DFT results

| Crystal | System | Method | Remark | lg(k_fwd/s⁻¹) at 200 °C | lg(k_fwd/s⁻¹) at 300 °C | lg(k_fwd/s⁻¹) at 400 °C |
|---|---|---|---|---|---|---|
| reaction Ru(CH3C(CH2)CC(CH2)CH3)(dmpd)* → Ru(dmpd)* + CH3C(CH2)CC(CH2)CH3* on Ru(10-11) | dmpd: 2,4-dimethylpentadienyl | harmonic transition-state theory on rev-vdW-DF2 | this method missed its lab check on barriers; close to its periodic image, so may depend on the cell's size | 7.3 | 8.4 | 9.2 |